DFT results

1. CoPt$_{2}$Si$_{6}$ [P$\bar{3}$m1, trigonal]: DFT-r2SCAN phonon-limited in-plane resistivity ρ$_{ab}$ at 300 K 12.02 micro-ohm cm, c-axis electron-phonon resistivity at 300 K 18.89 micro-ohm cm, e-ph coupling constant 0.284, electron mean free path (EMFP) at 300 K 15.48 nm
2. LiAgS [Cmme]: MGGAC CBM effective mass 0.47 mₑ
3. CaPbSn$_{2}$Te$_{4}$ [P2/m, monoclinic]: rev-vdW-DF2 ΔE$_{f}$ -0.67 eV/atom
4. gamma''-NbNi3 [I4/mmm]: DFT-r2SCAN lattice constant a 3.607 angstrom, unit cell dimension c 7.412 angstrom, density ρ 9.264 g/cc, average nearest-neighbour interatomic distance 2.550 angstrom, mean interatomic distance between niobium and its 12 nearest neighbouring atoms 2.574 angstrom; vs experiment: a = 3.624, c = 7.406 Å (γ'' (body-centred tetragonal))
5. BaBi$_{2}$O$_{6}$ [P$\bar{3}$1m, trigonal]: SevenNet-0 (machine-learned potential) elastic stiffness coefficient c$_{44}$ 26.10 GPa, isotropic Poisson ratio (VRH) 0.304, longitudinal acoustic velocity (polycrystalline average) 3.714 km/s, polycrystalline transverse sound velocity 1.970 km/s, Debye temperature from elastic wave velocities 249.5 K
6. LaAgZnGa$_{2}$ [I$\bar{4}$m2, tetragonal]: DFT-PBEsol mean atomic volume 19.7 A^3/atom
7. AlGa3Se6 [Cm]: DFT-PBEsol ε$_{s}$ 8.6
8. MgGa2SnN4 [Pmm2]: PET-MAD-S 1.6 (machine-learned potential) (remark: without LO-TO splitting) highest phonon wavenumber at q = 0 (without LO–TO splitting) 703 cm-1
9. CdPt$_{2}$Si$_{2}$ [C2/m, monoclinic]: r2SCAN-L density of states N(E) averaged over approximately E$_{F}$ ± 0.2 eV 0.328 states/eV per atom
10. TlPbTeBr [R3m, rhombohedral]: rSCAN mean atomic volume 36.5 A^3/atom
11. ordered BiSI$_{0.75}$Cl$_{0.25}$ [Cm, monoclinic]: PET-OMat-S+D3(BJ) (machine-learned potential) softest optical mode frequency at q = 0 (negative if unstable) 17.94 cm-1
12. CrMn2Ni [P4/mmm]: MEAM (force field) mean atomic volume 12.0 A^3/atom
13. Y$_{6}$P$_{3}$TeS$_{2}$ [C2/m, monoclinic], shear strain of +3.38% between the [100] and [010] directions: r2SCAN+SOC calculated E$_{gap}$ 0.00 eV
14. BaBiSe3 [C2/m]: DFT-r2SCAN (remark: without LO-TO splitting) highest phonon wavenumber at q = 0 (without LO–TO splitting) 237 cm-1
15. NaAlNH [P6$_{3}$mc, hexagonal]: MN15-L calculated smallest valence-to-conduction band gap at the same k-point 4.117 eV
16. Sc2HfCu [P4/mmm]: MACE-MPA-0 (machine-learned potential) softest optical mode frequency at q = 0 (negative if unstable) 96.37 cm-1
17. GaAl3N2P2 [P3m1]: r2SCAN+SOC mean atomic volume 15.3 A^3/atom
18. InN, shear strain of +5.4% between the [1$\bar{1}$00] and [11$\bar{2}$0] directions: PBEsol on HSE06 bands with spin–orbit coupling (remark: doubtful) directionally averaged hole mobility at 300 K 143.4 cm2/V·s; vs experiment: unstrained InN (wurtzite, P63mc): hole mobility = 30 cm²/(V s) (300 K)
19. ScTe [P-6m2]: DFT-PBEsol density of states N(E) averaged over approximately E$_{F}$ ± 0.2 eV 1.312 states/eV per atom, avg. Fermi velocity v$_{F}$ 2.610 10⁵ m/s, ħω_p (directional average) 3.612 eV, Drude plasma frequency for light polarized in the basal plane 3.723 eV, intraband plasma energy for polarisation parallel to the c axis 3.378 eV, orientationally averaged ρλ figure of merit 12.00 10⁻¹⁶ Ω m²
20. Zr2RhGe [P21/m]: DFT-r2SCAN mean Rh-site bond distance (CN = 9) 2.780 angstrom
21. MgCdSeTe [I212121]: DFT (LDA) hole eff. mass (directional harmonic avg.) 0.290 mₑ
22. ordered TaAl$_{0.5}$Ga$_{0.5}$B [Pm, monoclinic]: RPA@r2SCAN formation energy referenced to the Cmcm phases of TaAlB and TaGaB -4.246 meV per atom
23. Zn$_{2}$SnSiBiAs$_{3}$ [P1, triclinic]: DFT-PBEsol ΔE$_{f}$ -0.04 eV/atom
24. HfPtGa [P$\bar{6}$m2, hexagonal]: DFT-PBEsol softest optical mode frequency at q = 0 (negative if unstable) 93.72 cm-1